{"formula": "hexagonal CdIn₃", "sg": "P6₃/mmc", "xc": "r2SCAN", "energy of formation [eV/atom]": 0.04}